LC-ωPBE-D3(BJ)/SMD//B3LYP-D4 run on the aqueous cleavage of the Si-Si bond of Si(GeH3)(SiH3)(OH)-SiH3 (a cluster model of SiGe) by water, 3 further explicit waters, in pure water, direct path with no adduct (remark: this method missed its lab check) finished: Gibbs energy barrier at 25 °C (largest rise from the reactants or any minimum reached first) = 122.9 kJ/mol, log10 of the Eyring rate per bond in s⁻¹ (25 °C, in pure water) = -8.7
ωB97M-V/C-PCM//B3LYP-D4 run on Si–O bond cleavage in Si(OH)3-OSi(OH)3 (SiO2 cluster model) by HF2⁻ and NH4⁺ in aqueous solution, 3 further explicit waters, etchant at 1 mol/L, its parts already together, an alternative to the lowest path found, associative path (remark: this method missed its lab check) finished: Gibbs energy barrier at 25 °C (largest rise from the reactants or any minimum reached first) = 38.8 kJ/mol
ωB97M-V/SMD//B3LYP-D4 run on aqueous cleavage of the Ge-Si bond of GeH-Si at a corner of a ten-atom cage cut from silicon and capped with H, as on a (111) face, with Si elsewhere (a cluster model of SiGe) by HF, 3 further explicit waters, etchant at 1 mol/L, direct path with no adduct (remark: this method missed its lab check; ωB97M-V's barriers for Ge and SiGe are far above those from measured etch rates) finished: Gibbs energy barrier at 25 °C (largest rise from the reactants or any minimum reached first) = 184.1 kJ/mol, log10 of the Eyring rate per bond in s⁻¹ (25 °C, 1 mol/L of etchant) = -19.5, log10 of the second-order Eyring rate constant per bond in L mol⁻¹ s⁻¹ (25 °C, dilute limit) = -19.5
LC-ωPBE-D3(BJ)/SMD//B3LYP-D4 run on aqueous Si-Ge scission with F⁻ as the etching species (Si(GeH3)2(OH)-GeH3 cluster for SiGe), 3 further explicit waters, etchant at 1 mol/L, associative path (remark: this method missed its lab check; ωB97M-V's barriers for Ge and SiGe are far above those from measured etch rates) finished: Gibbs energy barrier at 25 °C (largest rise from the reactants or any minimum reached first) = 71.9 kJ/mol, log10 of the Eyring rate per bond in s⁻¹ (25 °C, 1 mol/L of etchant) = 0.2
r2SCAN-D4/SMD//B3LYP-D4 run on Ge-Ge bond breaking by HF in aqueous germanium etching (cluster model Ge(GeH3)F2-GeH3), 3 further explicit waters, etchant at 1 mol/L, direct path with no adduct (remark: this method missed its lab check; ωB97M-V's barriers for Ge and SiGe are far above those from measured etch rates) finished: Gibbs energy barrier at 25 °C (largest rise from the reactants or any minimum reached first) = 140.2 kJ/mol, log10 of the Eyring rate per bond in s⁻¹ (25 °C, 1 mol/L of etchant) = -11.8
ωB97M-V/C-PCM//B3LYP-D4 run on splitting of Si(GeH3)2(OH)-SiH3 (a cluster standing in for SiGe) at its Si-Si bond by HF in water, 3 further explicit waters, etchant at 1 mol/L, associative path (remark: this method missed its lab check) finished: Gibbs energy barrier at 25 °C (largest rise from the reactants or any minimum reached first) = 109.1 kJ/mol, log10 of the Eyring rate per bond in s⁻¹ (25 °C, 1 mol/L of etchant) = -6.3
ωB97M-V/SMD//B3LYP-D4 run on the aqueous cleavage of the In-P bond of In(OH)2(H2O)-PH2 (a cluster model of InP) by water (helped by NH3), 3 further explicit waters, etchant at 1 mol/L, hydrolysis (remark: this method missed its lab check; the metal has fewer neighbors than in many solids, so may react far more easily than its film; the metal may hold too few waters; ωB97M-V's barriers on metals are below measured ones) finished: Gibbs energy barrier at 25 °C (largest rise from the reactants or any minimum reached first, even off the path) = 107.2 kJ/mol, log10 of the Eyring rate per bond in s⁻¹ (25 °C, 1 mol/L of etchant) = -6.0
PBE0-D3(BJ)/SMD//B3LYP-D4 run on the aqueous cleavage of the Ti-O bond of Ti(OH)3-OSi(OH)3 (a cluster model of a silicate of Ti) by water, 3 further explicit waters, in pure water, hydrolysis (remark: this method missed its lab check; the metal has fewer neighbors than in many solids, so may react far more easily than its film; the metal may hold too few waters; ωB97M-V's barriers on metals are below measured ones; forms with a further bridge, which can be much lower, were left out) finished: Gibbs energy barrier at 25 °C (largest rise from the reactants or any minimum reached first) = 27.6 kJ/mol, log10 of the Eyring rate per bond in s⁻¹ (25 °C, in pure water) = 8.0
ωB97M-V/C-PCM//B3LYP-D4 run on aqueous cleavage of the B-O bond of B(OH)2-OSi(OH)3 (a cluster model of borosilicate glass) by water (helped by H2PO4⁻), 3 further explicit waters, etchant at 1 mol/L, associative path (remark: this method missed its lab check) finished: Gibbs energy barrier at 25 °C (largest rise from the reactants or any minimum reached first) = 26.2 kJ/mol, log10 of the Eyring rate per bond in s⁻¹ (25 °C, 1 mol/L of etchant) = 8.2
PBE0-D3(BJ)/SMD//B3LYP-D4 run on aqueous cleavage of the Si-H bond of Si(SiH3)3-H (a cluster model of silicon) by HF with H3O⁺, 3 further explicit waters, etchant at 1 mol/L, its parts already together, direct path with no adduct (remark: this method missed its lab check) finished: Gibbs energy barrier at 25 °C (largest rise from the reactants or any minimum reached first) = 113.5 kJ/mol, log10 of the Eyring rate per bond in s⁻¹ (25 °C, 1 mol/L of preassociated etchant) = -7.1
ωB97M-V/SMD//B3LYP-D4 run on aqueous Si-N scission with F⁻ as the etching species (Si(NH2)3-NHSi(CH3)3 cluster for SiCN), 3 further explicit waters, etchant at 1 mol/L, associative path (remark: this method missed its lab check; ωB97M-V's Si-N barriers are far below those from measured etch rates) finished: Gibbs energy barrier at 25 °C (largest rise from the reactants or any minimum reached first) = 80.6 kJ/mol, log10 of the Eyring rate per bond in s⁻¹ (25 °C, 1 mol/L of etchant) = -1.3, log10 of the second-order Eyring rate constant per bond in L mol⁻¹ s⁻¹ (25 °C, dilute limit) = -1.3
ωB97M-V/C-PCM//B3LYP-D4 run on H3O⁺-assisted cleavage of the Ti–N bond in TiF3-NH2 (a model cluster for the oxidized titanium nitride surface) by HF in water, 3 further explicit waters, etchant at 1 mol/L, its parts already together, a path on which the metal first binds the new group (remark: this method missed its lab check; the metal has fewer neighbors than in many solids, so may react far more easily than its film; the metal may hold too few waters; ωB97M-V's barriers on metals are below measured ones) finished: Gibbs energy barrier at 25 °C (largest rise from the reactants or any minimum reached first) = 73.0 kJ/mol, log10 of the Eyring rate per bond in s⁻¹ (25 °C, 1 mol/L of preassociated etchant) = 0.0
ωB97M-V/SMD//B3LYP-D4 run on the aqueous cleavage of the Si-Si bond of SiH-Si at a corner of a ten-atom cage cut from silicon and capped with H, as on a (111) face (a cluster model of silicon) by OH⁻, 3 further explicit waters, etchant at 1 mol/L, direct path with no adduct (remark: this method missed its lab check) finished: Gibbs energy barrier at 25 °C (largest rise from the reactants or any minimum reached first) = 67.3 kJ/mol, log10 of the Eyring rate per bond in s⁻¹ (25 °C, 1 mol/L of etchant) = 1.0, log10 of the second-order Eyring rate constant per bond in L mol⁻¹ s⁻¹ (25 °C, dilute limit) = 1.0
PBE0-D3(BJ)/SMD//B3LYP-D4 run on the aqueous cleavage of the Si-Si bond of Si(OH)F2-SiH3 (a cluster model of silicon) by HF, 3 further explicit waters, etchant at 1 mol/L, an alternative to the lowest path found, associative path (remark: this method missed its lab check) finished: Gibbs energy barrier at 25 °C (largest rise from the reactants or any minimum reached first) = 97.0 kJ/mol
ωB97M-V/C-PCM//B3LYP-D4 run on Ge-Ge bond breaking by NH3 in aqueous germanium etching (cluster model Ge(GeH3)(OH)2-GeH3), 3 further explicit waters, etchant at 1 mol/L, direct path with no adduct (remark: this method missed its lab check; ωB97M-V's barriers for Ge and SiGe are far above those from measured etch rates) finished: Gibbs energy barrier at 25 °C (largest rise from the reactants or any minimum reached first) = 135.1 kJ/mol, log10 of the Eyring rate per bond in s⁻¹ (25 °C, 1 mol/L of etchant) = -10.9
LC-ωPBE-D3(BJ)/SMD//B3LYP-D4 run on Ge–O bond cleavage in GeH3-OH by F⁻ in aqueous solution, 3 further explicit waters, etchant at 1 mol/L, associative path (remark: this method missed its lab check; rough, as its top isn't a saddle) finished: Gibbs energy barrier at 25 °C (largest rise from the reactants or any minimum reached first) = 87.5 kJ/mol, log10 of the Eyring rate per bond in s⁻¹ (25 °C, 1 mol/L of etchant) = -2.5
PBE0-D3(BJ)/SMD//B3LYP-D4 run on reaction of HCl with GeCl3–OGeH3 (model compound for GeO2) that cleaves the Ge–O linkage in aqueous solution, 3 further explicit waters, etchant at 1 mol/L, its parts already together, an alternative to the lowest path found, associative path (remark: this method missed its lab check) finished: Gibbs energy barrier at 25 °C (largest rise from the reactants or any minimum reached first) = 59.0 kJ/mol
ωB97M-V/C-PCM//B3LYP-D4 run on the aqueous cleavage of the Si-N bond of Si(OH)3-N(SiH3)2 (a cluster model of silicon nitride) by HCl, 3 further explicit waters, etchant at 1 mol/L, its parts already together, an alternative to the lowest path found, associative path (remark: this method missed its lab check; ωB97M-V's Si-N barriers are far below those from measured etch rates) finished: Gibbs energy barrier at 25 °C (largest rise from the reactants or any minimum reached first) = 56.7 kJ/mol
ωB97M-V/SMD//B3LYP-D4 run on the aqueous cleavage of the V-O bond of VO(OH)2-OVO(OH)2 (a cluster model of V2O5) by acid hydrolysis with H3O⁺, 3 further explicit waters, etchant at 1 mol/L, hydrolysis (remark: this method missed its lab check; probably too high, as the hydronium must stay beside the bond; the metal has fewer neighbors than in many solids, so may react far more easily than its film; the metal may hold too few waters; ωB97M-V's barriers on metals are below measured ones; forms with a further bridge, which can be much lower, were left out) finished: Gibbs energy barrier at 25 °C (largest rise from the reactants or any minimum reached first) = 71.6 kJ/mol, log10 of the Eyring rate per bond in s⁻¹ (25 °C, 1 mol/L of etchant) = 0.3
ωB97M-V/SMD//B3LYP-D4 run on aqueous-phase Ge–O hydrolysis of Ge(OH)3-OSiH3, a cluster mimicking the oxide on SiGe, with H3O⁺ as the acid, 3 further explicit waters, etchant at 1 mol/L, associative path (remark: this method missed its lab check; probably too high, as the hydronium must stay beside the bond) finished: Gibbs energy barrier at 25 °C (largest rise from the reactants or any minimum reached first) = 59.4 kJ/mol, log10 of the Eyring rate per bond in s⁻¹ (25 °C, 1 mol/L of etchant) = 2.4, log10 of the second-order Eyring rate constant per bond in L mol⁻¹ s⁻¹ (25 °C, dilute limit) = 2.4
DLPNO-CCSD(T)/CBS//B3LYP-D4 plus ωB97M-V/SMD solvation run on Si-O bond breaking by acid hydrolysis (H3O⁺, aqueous) in the SiF3-OSi(OH)3 cluster model of SiO2, 3 further explicit waters, etchant at 1 mol/L, an alternative to the lowest path found, associative path (remark: this method missed its lab check; probably too high, as the hydronium must stay beside the bond) finished: Gibbs energy barrier at 25 °C (largest rise from the reactants or any minimum reached first) = 83.0 kJ/mol
ωB97M-V/SMD//B3LYP-D4 run on the aqueous cleavage of the Si-N bond of Si(NH2)3-NHSi(NH2)3 (a cluster model of silicon nitride) by F⁻, 3 further explicit waters, etchant at 1 mol/L, associative path (remark: this method missed its lab check; ωB97M-V's Si-N barriers are far below those from measured etch rates) finished: Gibbs energy barrier at 25 °C (largest rise from the reactants or any minimum reached first) = 77.5 kJ/mol, log10 of the Eyring rate per bond in s⁻¹ (25 °C, 1 mol/L of etchant) = -0.8, log10 of the second-order Eyring rate constant per bond in L mol⁻¹ s⁻¹ (25 °C, dilute limit) = -0.8
ωB97M-V/C-PCM//B3LYP-D4 run on Ge–Si bond cleavage in Ge(SiH3)(OH)2-SiH3 (a cluster model of SiGe) by HF together with H3O⁺ in aqueous solution, 3 further explicit waters, etchant at 1 mol/L, its parts already together, associative path (remark: this method missed its lab check; ωB97M-V's barriers for Ge and SiGe are far above those from measured etch rates) finished: Gibbs energy barrier at 25 °C (largest rise from the reactants or any minimum reached first) = 185.8 kJ/mol, log10 of the Eyring rate per bond in s⁻¹ (25 °C, 1 mol/L of preassociated etchant) = -19.8
ωB97M-V/C-PCM//B3LYP-D4 run on the aqueous cleavage of the Sn-O bond of Sn(OH)3-OSn(OH)3 (a cluster model of SnO2) by acid hydrolysis with H3O⁺, no further explicit waters, etchant at 1 mol/L, hydrolysis (remark: this method missed its lab check; the metal has fewer neighbors than in many solids, so may react far more easily than its film; the metal may hold too few waters; with so few waters the separated reactants lie too high, so the etchant seems too reactive; ωB97M-V's barriers on metals are below measured ones; forms with a further bridge, which can be much lower, were left out) finished: Gibbs energy barrier at 25 °C (largest rise from the reactants or any minimum reached first) = 68.9 kJ/mol, log10 of the Eyring rate per bond in s⁻¹ (25 °C, 1 mol/L of etchant) = 0.7